Calculations on monoclinic RhSbSe4 [C2/m, #12] with rVV10 yield a ΔEf of -0.28 eV per atom.

Calculations on Co5NiGe4 [Pm] with PBEsol yield a ΔEf of -0.19 eV per atom.

Calculations on monoclinic AgNiCo3Nb [Cm, #8] (33% unlike-species pairs, Cm ordering) with r²SCAN (remark: doubtful) yield a ΔEf of 0.02 eV per atom.

With PBEsol, we obtain for tetragonal Pt3Co3MoTi [P-4m2, #115] a ΔEf of -0.33 eV per atom.

With PBEsol, we obtain for rhombohedral Zn2Hg2CdSe5 [R3m, #160] a ΔEf of -0.43 eV per atom.

Calculations on CdZn4S2Te3 [Cm] with LAK (remark: doubtful: it includes the strain energy of another functional's geometry) yield a ΔEf of -0.75 eV per atom.

With optPBE-vdW, we obtain for tetragonal Ag2CaSe4 [I41/a, #88] a ΔEf of -0.53 eV per atom.

Calculations on infinite-layer CuSrO2 [P4/mmm, #123] with mBEEF yield a ΔEf of -1.92 eV per atom.

Calculations on Ba2Ag4InSi3 [P-4m2] with MS-B86bl yield a ΔEf of -0.19 eV per atom.

Calculations on Ni6In2SnSb [P-6m2] with HSE06 (remark: doubtful: it includes the strain energy of another functional's geometry) yield a ΔEf of -0.18 eV per atom.

With MACE-MPA-0 (machine-learned potential), we obtain for Ni3Se [Cmcm] a ΔEf of 0.04 eV per atom.

With PBEsol, we obtain for trigonal Sn4WC5 [P3m1, #156] a ΔEf of 0.84 eV per atom.

Calculations on tetragonal Ni2Pd5Sb [I4/mmm, #139] with HSE06 (remark: doubtful: it includes the strain energy of another functional's geometry) yield a ΔEf of -0.38 eV per atom.

With MACE-MPA-0 (machine-learned potential), we obtain for Cs2NiTe2 [C2/m] a ΔEf of -0.66 eV per atom.

With r²SCAN, we obtain for monoclinic Li3Pt7 [C2/m, #12] (remark: doubtful: it includes the strain energy of another functional's geometry) a ΔEf of -0.42 eV per atom.

Calculations on rhombohedral AlIrF6 [R-3, #148] with r²SCAN yield a ΔEf of -2.67 eV per atom.

With SevenNet-l3i5 (machine-learned potential), we obtain for monoclinic Ni3Pt2Co2 [Cm, #8] a ΔEf of -0.06 eV per atom.

Calculations on orthorhombic Li2Au [Pnma, #62] with PET-OMAD-S (machine-learned potential) yield a ΔEf of -0.42 eV per atom.

Calculations on Ga5NP4 [Imm2] with r²SCAN yield a ΔEf of -0.44 eV per atom.

Calculations on Ta2V2CrRh [Cm] with mBEEF (remark: doubtful: it includes the strain energy of another functional's geometry) yield a ΔEf of -0.16 eV per atom.

Calculations on orthorhombic In2CoYb [Cmcm, #63] with r²SCAN (remark: doubtful) yield a ΔEf of -0.23 eV per atom.

Calculations on Sc3GaO [C2/c] with r²SCAN yield a ΔEf of -1.58 eV per atom.

Calculations on rhombohedral Sn5Pt2 [R-3m, #166] with LDA yield a ΔEf of -0.39 eV per atom.

Calculations on trigonal ZnHg5Se5Te [P3, #143] with WC (remark: doubtful: it includes the strain energy of another functional's geometry) yield a ΔEf of -0.24 eV per atom.